1. Pt3Ag2 (space group I4/mmm), (110) surface, 3.9 Å film: r2SCAN+D3(BJ)+SOC (remark: doubtful) density of states within about 0.2 eV of the Fermi level 1.026 states/eV per atom
2. Ti4O5 (space group I4/m, tetragonal): vdW-DF3-opt2 density of states within about 0.4 eV of the Fermi level 0.505 states/eV per atom